At the HSE06-D3(BJ)//r2SCAN+rVV10 level, the reaction O-H* + Ru(acac)3 → O-Ru(acac)2* + Hacac (Ru(acac)3 = tris(acetylacetonato)ruthenium) on β-Si₃N₄(0001) slab carrying 6.0 OH and 6.0 NH surface groups per nm² (surface cell area 1.50 nm²) (remark: r2SCAN+rVV10 missed its lab check on barriers; a lower, reacted state exists; the saddle covers only part of the step; the slab has a lower form) shows a transition-state energy relative to the adsorbed state of 1.12 eV.

According to optB88-vdW//rev-vdW-DF2, the surface reaction Mo(OH)Cl(ads) → Mo(OH)(ads) + Cl(ads) on the Mo/N-terminated (001) plane of β-Mo₂N (remark: the same calculation in rev-vdW-DF2 missed its lab check) has a forward barrier Ea,fwd, referenced to the adsorbed reactant of 0.82 eV.

At the HSE06 on r2SCAN geometries level, an In atom (bonded to 5 O; 2.62 Å from the defect) at an O vacancy holding two H (charge 0; as two H on metals; the missing O was bonded to 2 Ga and 1 Zn; nearest metals Ga at 1.9 Å, Zn at 2.1 Å, Ga at 2.2 Å, In at 3.4 Å and Ga at 3.7 Å) in a-InGaZnO₄ at a low density of 5.24 g/cm³ (remark: such values missed their lab check, which had only other elements; a learned potential made the glass) shows a C_Q(¹¹⁵In) of -215 MHz.

According to PBE0-D3(BJ)/SMD//B3LYP-D4 with no outer waters, the aqueous conversion of [MoOF4(H2O)]⁻ (distorted octahedral, doublet) to [MoOF4]⁻ (square pyramidal, doublet) (balanced by liquid water) (remark: not checked against measurements) has a standard Gibbs free energy change at 25 °C of -1.9 kJ/mol.